Computed values

Compound & System & Functional & Remark & Reaction energy (from the separated reactants to the adsorbed products, with the surface annealed) [eV] \\
\hline
bare Ru(0001) & reaction MoO2(acac)2 → C10H13MoO6* + H* (by C-H scission; MoO2(acac)2 = bis(acetylacetonato)dioxomolybdenum), 1.57 nm² cell & rev-vdW-DF2//r2SCAN+rVV10 & not checked against measurements; a structure isn't fully relaxed & -3.93 \\